- 4H-silicon carbide (space group P63mc), silicon–arsenic complex (SiC–AsSi): HSE06 (remark: As_Si–Si_C(+1) can rearrange into a lower defect; As_Si–Si_C can rearrange into a lower defect) magnetic moment (q = +1) 0 μ_B
- baddeleyite-type hafnium oxide, tin–lutetium complex (SnHf–LuHf): HSE06 magnetic moment (q = +1) 2 μ_B, magnetic moment (q = 0) 1 μ_B, magnetic moment (q = -1) 0 μ_B, magnetic moment (q = -3) 0 μ_B
- α-quartz SiO2 (space group P3221), Al on Si's site next to interstitial F: HSE06 (remark: Al_Si–F_i(0) can rearrange into a lower defect; Al_Si–F_i can rearrange into a lower defect) magnetic moment (q = 0) 0 μ_B
- monoclinic zirconia (space group P21/c), vacancy–carbon complex (VO–CO): HSE06 (remark: C_O–v_O(+6) may not be converged) magnetic moment (q = +6) 0 μ_B
- zinc selenide, chlorine–aluminum complex (ClSe–AlZn): HSE06 magnetic moment (q = +2) 0 μ_B
- silicon, lithium–vacancy complex (Li_i–v_Si): HSE06 (remark: the atom fills the vacancy; another spin is within 0.1 eV) magnetic moment (q = 0) 3 μ_B, magnetic moment (q = -1) 2 μ_B
- corundum (alumina), titanium–germanium complex (TiAl–GeAl): HSE06 (remark: some electrons of Ge_Al–Ti_Al(-3) may be the host's own; another spin is within 0.1 eV) magnetic moment (q = -3) 1 μ_B
- HZO (space group Pc), yttrium–strontium complex (YZr–SrHf), atomically ordered alloy: HSE06 (remark: the host may rearrange around Sr_Hf–Y_Zr(+1)) magnetic moment (q = +1) 2 μ_B